DFT results

## ordered PtGe0.5Si0.5 (P21/m), in the unit cell of Ni2GeSi
PBE results
average nearest-neighbor distance: 2.364 angstrom
average of the 10 shortest interatomic distances from the Pt site: 2.546 angstrom

## Al3In2Sc3N8 (Cm)
PBE results
remark: doubtful
electron effective mass: 1.49 m0

## ordered In0.5Ga0.5Sb (Cm), ordered Cm structure with 56% unlike-atom pairs
PET-OMat-S (machine-learned potential) results
volume per atom: 33.2 Å³ per atom

## TiHfN (Cmmm), under biaxial strain of -3% in the (100) plane
PBE results
DOS near EF (about ±0.2 eV): 0.440 states/eV per atom
strain energy: 40.51 meV atom⁻¹
half-trace of the in-plane stress tensor (compression negative): -16.33 GPa

## NiMg2H4 (Cmmm)
r2SCAN results
ΔEf: -0.18 eV per atom

## SnLa3 (Pm-3m)
MACE-MPA-0 (machine-learned potential) results
ΔEf: -0.50 eV per atom

## NiAs-type MoN (P63/mmc)
PBE results
remark: doubtful
⟨vF⟩: 3.463 10⁵ m/s

## TiPbCSn (P3m1), at 4 GPa
RPBE results
DOS near EF (about ±0.2 eV): 0.687 states/eV per atom
spin polarization near the Fermi level: -10.59 %
max. atomic spin moment ms: 0.606 μB

## RuZrBa2O6 (P4/mmm)
AM05 results
remark: not the ground state; doubtful: it includes the strain energy of another functional's geometry
ΔEf: -2.63 eV per atom

## CO2 (C2), under biaxial strain of -4.5% in the (001) plane
PBEsol results
remark: doubtful
hole effective mass (harmonic mean over directions): 3.464 m0

## ordered InSe0.75S0.25 (P-6m2)
PET-MAD-S 1.6+D3(BJ) (machine-learned potential) results
ΔEf: -0.69 eV per atom

## Zr6MnTe2 (P-62m)
PET-OMat-S (machine-learned potential) results
volume per atom: 21.4 Å³ per atom